First-principles data

- TiNi2Si2 [I4/mmm], neutral carbon interstitial (C(i)), 25-atom cell, from the pure elements: HSE06 hybrid DFT (remark: doubtful: it includes the strain energy of another functional's geometry) defect formation energy 1.78 eV
- VHf4TaC6 [P1], neutral Hf vacancy (site 2 of 4), 36-atom cell: HISS density of states within about 0.4 eV of the Fermi level 0.141 states/eV per atom
- ScIn3S6 [P2_1/m]: DFT (PBEsol) (remark: without LO-TO splitting) top optical phonon 347 cm⁻¹
- V4GaGeC2 [P-6m2]: DFT (PBEsol) lowest optical phonon at the zone centre (negative if imaginary) 105.0 cm⁻¹
- Mg2Y3Au3In [Cm], palladium substituting for gold (PdAu) (next to 2 In, 4 Mg and 3 Y), 1 in 9: HSE06 hybrid DFT substitution energy -0.24 eV
- PdAg8 [I4/mmm], (110) surface, 12.1 Å film: DFT-LDA density of states within about 0.2 eV of the Fermi level 0.238 states/eV per atom
- SrTiSi2O7 [Cmcm], iron substituting for silicon (FeSi), 1 in 8: DD-RSH-CAM calculated gap between filled and empty levels 3.835 eV, net spin moment of the cell 4 μB, largest spin moment on one atom 3.905 μB
- YPdBi2 [P4/nmm]: DFT-LDA (remark: doubtful: it includes the strain energy of another functional's geometry) energy of formation -0.67 eV per atom
- Sc5Sb4S [I4/mmm], (110) face, 8.6 Å film: DFT (PBEsol) work function 4.02 eV
- Pd4AlGaS6 [P1]: PET-MAD-S 1.6 (machine-learned potential) transverse speed of sound in a polycrystal 2.384 km/s, elastic Debye temperature 297.9 K
- RhPt2Sn4 [C2/m]: HISS density of states within about 0.4 eV of the Fermi level 0.274 states/eV per atom
- PdAl3 [Pnma], Ga substituting for Al (9-fold site), 1 in 24: r2SCAN meta-GGA substitution energy 0.18 eV
- Fe4GaAl3 [Pmmm]: DFT (PBEsol) density of states within about 0.4 eV of the Fermi level 1.111 states/eV per atom, spin polarisation near the Fermi level -56.63 %, shear modulus (Hill average) 103.8 GPa, Young's modulus (Hill average) 263.6 GPa, largest spin moment on one atom 0.948 μB, Poisson's ratio (Hill average) 0.270
- LaBr2 [R3m], atomically thin sheet, 1 layer: rev-vdW-DF2 mean distance to the nearest neighbour 3.042 Å, height between the outermost atoms 3.852 Å, lattice constant a 4.079 Å
- Ir3Ge [I4/mcm], (101) face, 6.6 Å film: DFT (PBEsol) density of states within about 0.2 eV of the Fermi level 0.932 states/eV per atom
- MnVCo4Sn6 [Immm]: PBEsol+DMFT largest lasting moment of a d shell in the paramagnet 3.215 μB, largest instantaneous moment of a d shell 3.414 μB
- ScHfPd4Si2 [Amm2], In substituting for Si (next to 6 Pd and 3 Sc), 1 in 8: r2SCAN meta-GGA lattice constant a 7.076 Å, lattice constant b 3.659 Å, lattice constant c 9.987 Å, mean distance from the doped site to its 9 nearest neighbours 2.776 Å, change in volume per atom 2.010 %
- HfZrAg2 [Cmm2]: DFT (PBEsol) elastic Debye temperature 289.0 K
- La3Cu2Sn2 [Immm], (100) face, 4.4 Å film: r²SCAN+D3(BJ)-ATM net moment 0.12 μB per atom
- IrCo [I4_1/amd]: HSE06 hybrid DFT calculated band gap 0.00 eV
- NbCo3Ni3Al [Amm2]: HSE06 hybrid DFT density of states within about 0.4 eV of the Fermi level 0.357 states/eV per atom, spin polarisation near the Fermi level -17.93 %, largest spin moment on one atom 1.780 μB
- HfIrCoIn [F-43m], (110) surface, 6.7 Å film: DFT-LDA work function 4.65 eV
- Nb8Ni [I4/mmm], (100) face, 9.6 Å film: BEEF-vdW density of states within about 0.2 eV of the Fermi level 1.244 states/eV per atom
- YCu2Zn3 [P6/mmm], Au substituting for Cu, 1 in 12: DFT (PBEsol) substitution energy -0.53 eV